When ordered Ga0.625Al0.375P in Amm2 is calculated with r2SCAN meta-GGA (remark: doubtful), the electron band mass is 0.37 m_0.
We ran N12 on ordered Cd0.5Zn0.5Te in P4/mmm and found that its K0 is 52 GPa.